Formula, Symmetry, Method, Remark, Result, lab value
Bi2MnTiO6, "P1, triclinic", r2SCAN+U, -, largest atomic moment 4.02 μB; magnetisation 0.00 T; lead of parallel spins over the best other order -14 meV per magnetic atom, -
LiMo3N4, Pbcm, r2SCAN, -, largest atomic moment 0.52 μB; magnetisation 0.00 T; size of the spin polarisation at Fermi level 0.00 %; lead of parallel spins over the best other order -35 meV per magnetic atom, -
Ba2Ta5Nb10O32, R3, r2SCAN, the magnetic order is undecided, largest atomic moment 0.31 μB; magnetisation 0.00 T, -
Co3P, Cmcm, r2SCAN, -, largest atomic moment 1.71 μB; magnetisation 0.73 T; size of the spin polarisation at Fermi level 24 %; lead of parallel spins over the best other order 20 meV per magnetic atom, -
MnHg2In4Pb2, "C2/m, monoclinic", r2SCAN, -, largest atomic moment 4.23 μB; magnetisation 0.00 T; size of the spin polarisation at Fermi level 0.00 %; lead of parallel spins over the best other order -15 meV per magnetic atom, -
LiMgMn2GeAs, "P4mm, tetragonal", r2SCAN, -, largest atomic moment 3.64 μB; lead of parallel spins over the best other order -250 meV per magnetic atom, -
Cu7MgGe8O24, "P2/m, monoclinic", PBEsol, -, largest atomic moment 0.56 μB; magnetisation 0.00 T; lead of parallel spins over the best other order -68 meV per magnetic atom, -
RhO2, "I4/m, tetragonal", r2SCAN+rVV10, the magnetic order is undecided, largest atomic moment 0.33 μB; magnetisation 0.00 T; size of the spin polarisation at Fermi level 0.00 %; lead of parallel spins over the best other order -1 meV per magnetic atom, -
LiFe2F7, "P2_1/c, monoclinic", r2SCAN+U, -, largest atomic moment 4.08 μB; magnetisation 0.00 T; lead of parallel spins over the best other order -91 meV per magnetic atom, -
Fe3Ni, "P4/mmm, tetragonal", r2SCAN, -, largest atomic moment 3.02 μB; magnetisation 2.34 T; size of the spin polarisation at Fermi level 50 %; lead of parallel spins over the best other order 150 meV per magnetic atom, -
FeCo4Si, P3m1, r2SCAN, -, largest atomic moment 3.02 μB; magnetisation 1.71 T; size of the spin polarisation at Fermi level 57 %; lead of parallel spins over the best other order 90 meV per magnetic atom, -
Sc3Ni2Os4, Cmcm, r2SCAN, the magnetic order is undecided, largest atomic moment 0.47 μB; magnetisation 0.04 T; size of the spin polarisation at Fermi level 16 %; lead of parallel spins over the best other order 0.0 meV per magnetic atom, -
MgCo2, "P6_3/mmc, hexagonal", r2SCAN, -, largest atomic moment 1.85 μB; magnetisation 0.94 T; size of the spin polarisation at Fermi level 50 %; lead of parallel spins over the best other order 98 meV per magnetic atom, -
Be19CrO20, "P-4m2, tetragonal", r2SCAN+U, -, largest atomic moment 2.73 μB; magnetisation 0.00 T; lead of parallel spins over the best other order -517 meV per magnetic atom, -
Ti3FeRu2P3, Amm2, r2SCAN+rVV10, the magnetic order is undecided, largest atomic moment 1.90 μB; magnetisation 0.18 T; size of the spin polarisation at Fermi level 21 %; lead of parallel spins over the best other order 2 meV per magnetic atom, -
Ba2NiWO6, "Fm-3m, cubic", r2SCAN+U, -, largest atomic moment 1.73 μB; magnetisation 0.00 T; lead of parallel spins over the best other order -12 meV per magnetic atom, "ordered moment 2.3 μB (perovskite, for Ni, neutron diffraction)"
Sm3IrO7, "P2_12_12_1, orthorhombic", r2SCAN, 4f moments left out, largest atomic moment 0.79 μB; magnetisation 0.00 T; lead of parallel spins over the best other order -4 meV per magnetic atom, -
CaPtRh2O6, "Cmmm, orthorhombic", r2SCAN, -, largest atomic moment 0.38 μB; magnetisation 0.16 T; size of the spin polarisation at Fermi level 42 %; lead of parallel spins over the best other order 7 meV per magnetic atom, -
BiMnSnO5, "Pbam, orthorhombic", r2SCAN+U, -, largest atomic moment 3.35 μB; magnetisation 0.00 T; lead of parallel spins over the best other order -22 meV per magnetic atom, -
MnSnN2, "Pna2_1, orthorhombic", r2SCAN+rVV10, -, largest atomic moment 3.85 μB; magnetisation 0.00 T; lead of parallel spins over the best other order -164 meV per magnetic atom, -
Ba2MnTe6, "Amm2, orthorhombic", r2SCAN+rVV10, -, largest atomic moment 4.29 μB; magnetisation 0.00 T; size of the spin polarisation at Fermi level 0.00 %; lead of parallel spins over the best other order -99 meV per magnetic atom, -
MgMnB4, "Cmmm, orthorhombic", r2SCAN, -, largest atomic moment 1.71 μB; magnetisation 0.00 T; size of the spin polarisation at Fermi level 0.00 %; lead of parallel spins over the best other order -53 meV per magnetic atom, -
Ba4NiFeRe2O12, "R-3m, rhombohedral", r2SCAN, -, largest atomic moment 3.66 μB; magnetisation 0.00 T; size of the spin polarisation at Fermi level 100 %; lead of parallel spins over the best other order -27 meV per magnetic atom, -
Mg6NiC3, Ia-3, r2SCAN, -, largest atomic moment 0.62 μB; magnetisation 0.15 T; size of the spin polarisation at Fermi level 100 %; lead of parallel spins over the best other order 63 meV per magnetic atom, -
CuPd3O4, "Pnnm, orthorhombic", r2SCAN+rVV10, -, largest atomic moment 0.58 μB; magnetisation 0.00 T; lead of parallel spins over the best other order -8 meV per magnetic atom, -
Ni8Pt, "Immm, orthorhombic", r2SCAN, -, largest atomic moment 0.89 μB; magnetisation 0.75 T; size of the spin polarisation at Fermi level 76 %; lead of parallel spins over the best other order 59 meV per magnetic atom, -
Ca8MnGe, P4/nmm, r2SCAN, -, largest atomic moment 3.84 μB; magnetisation 0.00 T; size of the spin polarisation at Fermi level 0.00 %; lead of parallel spins over the best other order -404 meV per magnetic atom, -
SrCu2Ge2O7, Pnma, r2SCAN+U, -, largest atomic moment 0.68 μB; magnetisation 0.00 T; lead of parallel spins over the best other order -34.9 meV per magnetic atom, -
NiTaO4, "I4_1md, tetragonal", r2SCAN+U, -, largest atomic moment 1.17 μB; magnetisation 0.18 T; lead of parallel spins over the best other order 38 meV per magnetic atom, -
CsGd2AgS4, "Cmcm, orthorhombic", r2SCAN+rVV10, -, largest atomic moment 6.96 μB; magnetisation 0.00 T; lead of parallel spins over the best other order -3 meV per magnetic atom, -
2H-VTe2, P63/mmc, r2SCAN+rVV10, -, largest atomic moment 1.22 μB; magnetisation 0.00 T; lead of parallel spins over the best other order -4 meV per magnetic atom, -
Ba4Bi3F4, "I4/mmm, tetragonal", r2SCAN+rVV10, -, largest atomic moment 0.20 μB; magnetisation 0.01 T; size of the spin polarisation at Fermi level 20 %; lead of parallel spins over the best other order 12 meV per magnetic atom, -